formula & symmetry & system & functional & remark & result \\
\hline
Ge$_3$Ir$_4$La$_2$Rh & C222 & - & r2SCAN-L & - & density of electronic states g(E) within roughly 0.4 eV on either side of the Fermi level 0.582 states/eV per atom \\
CO$_3$Sr & Imm2 & B replacing C, 1/8 substitution & DFT (LDA) & doubtful: it includes the strain energy of another functional's geometry & substitution energy E$_{sub}$ -0.6 eV \\
MoNb$_8$V$_2$ & C2/m & (110) surface, 8.7 Å thick film & HSE03 & - & work function Φ 3.9 eV \\
V4Ni2P3 & Amm2 & (010) surface, 10.5 Å film & DFT-HSE06 & - & density of electronic states g(E) within roughly 0.2 eV on either side of the Fermi level 0.460 states/eV per atom \\
Ge7Si4C & Cm & neutral Ge-on-Si antisite (site 4 of 4), 36-atom cell, from the pure elements & DFT-r2SCAN & - & formation energy 0.0 eV \\
Ca$_2$InLaSSe$_3$ & Pm & - & MACE-MPA-0+D3(BJ) (machine-learned potential) & - & mean atomic volume 27 Å3/atom \\
CuI$_2$O$_6$ & P2$_1$/m & neutral Cu interstitial, 36 atoms/cell & DD-RSH-CAM & - & theoretical energy gap between occupied and unoccupied states 2.185 eV; total magnetization of the cell 3 Bohr magnetons; maximum atom-resolved spin moment 0.895 Bohr magnetons \\
Ti3Pt5Ag4 & Cm & - & DFT-PBEsol & - & theoretical electronic band gap 0.0 eV \\
AgCu$_3$Zn$_4$ & P4/mmm & Ga replacing Cu (site 3 of 3), 1/12 substitution & DFT-r2SCAN & - & average distance from the impurity site to the 12 nearest atoms 2.650 Å; change in cell volume per atom 1.116 % \\
BaNb$_2$O$_6$ & Pbam & (100) surface, 9.1 Å thick film & DFT-r2SCAN & - & surface formation energy 0.8 J/m^2 \\
BNSn$_2$ & P2$_1$/m & - & AM05 & - & density of electronic states g(E) within roughly 0.4 eV on either side of the Fermi level 0.308 states/eV per atom \\
As$_2$BaIrRu & I-4m2 & (100) surface, 6.1 Å thick film & r2SCAN+SOC & - & work function Φ 3.8 eV \\
Mg$_3$O$_7$Zn$_4$ & C2/m & neutral Zn-site vacancy (site 1 of 2), supercell size: 42 atoms, reference: pure elements & DFT-PBEsol & - & formation energy 4.6 eV \\
HfTi$_3$Zn$_4$ & P4/mmm & neutral Hf-site vacancy, 32 atoms/cell & DFT-r2SCAN & - & maximum atomic displacement in the host lattice 0.201 Å \\
Ba3Si2GeO9 & R-3m & - & DFT-PBEsol & doubtful: the cell and its end members may not have kept one structure & mixing energy relative to BaSiO$_3$ and BaGeO$_3$ in the R-3m structure 32.98 meV per atom \\
P$_2$PdW & P6$_3$/mmc & As replacing P, 1/16 substitution & DFT-HSE06 & - & density of electronic states g(E) within roughly 0.4 eV on either side of the Fermi level 0.184 states/eV per atom \\
CdMg$_3$O$_7$Zn$_3$ & Cm & - & DFT-PBEsol & - & theoretical largest energy gap near the Fermi level 1.202 eV; theoretical energy gap between occupied and unoccupied states 1.202 eV \\
GaPt$_2$Si & P2$_1$/m & (001) surface, 18.7 Å thick film & DFT-HSE06 & - & theoretical electronic band gap 0.0 eV \\
Se$_4$Ti$_3$ & P6$_3$/m & Zr replacing Ti, 1/12 substitution & DFT-r2SCAN & doubtful: the average over energy may be far from the value at the Fermi level itself, and can even change the other way & density of electronic states g(E) within roughly 0.4 eV on either side of the Fermi level 0.591 states/eV per atom \\
Ca2SCl2 & R-3m & sheet, 2 layers & sX-LDA & - & IP 7.8 eV \\
Cu$_2$Sc$_3$Zn & P4/mmm & Sn replacing Zn, 1/4 substitution & DFT-r2SCAN & - & density of electronic states g(E) within roughly 0.4 eV on either side of the Fermi level 0.695 states/eV per atom \\
CInTiV & P6$_3$mc & neutral C-site vacancy, supercell size: 32 atoms, reference: pure elements & SevenNet-0 (machine-learned potential) & - & formation energy 2.4 eV \\
Mg$_3$Pd$_2$PtY$_3$ & P-62m & (10-10) surface, 12.6 Å thick film & DFT-PBEsol & - & work function Φ 3.2 eV \\
Al$_3$Ca$_2$Pd & P6$_3$/mmc & (10-10) surface, 9.7 Å thick film & vdW-DF3-opt2 & - & density of electronic states g(E) within roughly 0.2 eV on either side of the Fermi level 0.534 states/eV per atom \\